Computed values

the aqueous cleavage of the Ge-Si bond of Ge(OH)3-SiH3 (a cluster model of SiGe) by OH⁻, 3 further explicit waters, etchant at 1 mol/L, associative path; PBE0-D3(BJ)/SMD//B3LYP-D4 (remark: this method missed its lab check; the change with temperature is unreliable; ωB97M-V's barriers for Ge and SiGe are far above those from measured etch rates); log10(k_Eyring/s⁻¹) per bond at 80 °C with 1 mol/L etchant: -0.3
pristine (010) facet of β-phase Ga2O3, Cl atom (in Cl3Hf; bonded to Hf) of the adsorbed product of the step HfCl4 → HfCl3* + Cl*, surface coverage 0.73 nm⁻²; r²SCAN ΔSCF on r²SCAN+rVV10 geometries (remark: not checked against measurements; the surface is metastable, as it has a lower form; the product may have lower forms); Cl 2p3/2 core-level shift with respect to Hf-bound Cl in gaseous HfCl4: -0.91 eV; initial-state contribution to the Cl 2p3/2 core-level shift relative to Cl bonded to Hf in gas-phase HfCl4: 0.01 eV; final-state contribution to the Cl 2p3/2 core-level shift relative to Cl bonded to Hf in gas-phase HfCl4: -0.92 eV
amorphous SiO2 (OH/Si = 1/6, modeled as Si36O75H6), reaction Si-OH + HCl → Si-Cl + H2O of one molecule with one Si-OH bond, at one 1.62 Å bond picked for a low transition state, with the attacked Si bonded to 4 O, and the leaving O to 1 H and 1 Si at an angle of 118° to the bond, with the molecule beside it, before it reacts; r²SCAN+rVV10 (remark: the glass is a bond-switching model); atoms-in-molecules (AIM) charge on the Si undergoing attack: 3.25 e; leaving O Bader charge: -1.47 e; Bader charge on the Cl atom of the molecule: -0.38 e; net atomic charge of the transferred H from Bader analysis: 0.37 e
CH3OH adsorbed on Si-terminated Mo3Si(110); detailed balance with unit sticking on r²SCAN+rVV10//rev-vdW-DF2 (remark: the same calculation in rev-vdW-DF2 missed its lab check on binding energies); base-10 logarithm of the desorption rate constant in s⁻¹ at 200 °C: 8.2; base-10 logarithm of the desorption rate constant in s⁻¹ at 300 °C: 9.6; base-10 logarithm of the desorption rate constant in s⁻¹ at 400 °C: 10.5
gas-phase dissociation PMe2(NHtBu)⁺ → PMe(NHtBu) + CH3⁺; ωB97M-V//ωB97X-D3(BJ) (remark: not checked against measurements); ΔE_diss(0 K): 5.50 eV
interstitial O in amorphous Ga-Zn oxide (Ga:Zn = 5:1), at a site where it rests at charge 0 as a peroxide ion, with O bonded to Ga at 1.90 Å, and O bonded to Ga at 1.92 Å, Ga at 2.01 Å; HSE06 (remark: a learned potential made the glass; not checked against measurements, and a related check on crystals missed; a single hole may be bound too weakly; one site in one model); effective correlation energy U: -0.78 eV
a-InZnO (In:Zn = 1:1), O atom (neighbours Zn at 1.93 Å (which has 4 O), Zn at 1.97 Å (4 O), In at 2.09 Å (5 O); 2.53 Å from the defect) at interstitial H (charge 0; as H on metal; nearest metals Zn at 1.7 Å, In at 2.2 Å, Zn at 2.3 Å, In at 2.6 Å and Zn at 2.9 Å); HSE06 on r²SCAN geometries (remark: a learned potential made the glass; the structure isn't a minimum in HSE06; this form is never the stable one in HSE06); isotropic hyperfine interaction constant of the ¹⁷O nucleus: -14.2 MHz; ¹⁷O HFC tensor principal value of least magnitude: 4.8 MHz; intermediate-magnitude principal component of the oxygen-17 hyperfine interaction: 5.2 MHz; largest-magnitude principal component of the oxygen-17 hyperfine interaction: -52.6 MHz
CH3OH oxidative addition at the iridium center of Ir(acac)(CO)2 yielding IrH(CH3O)(acac)(CO)2 in the gas phase, acac: acetylacetonate; ωB97M-V//ωB97X-D3(BJ) (remark: this method missed its lab check on activation energies); activation enthalpy ΔH‡ at 298 K for the singlet pathway from isolated reactants: 170.0 kJ/mol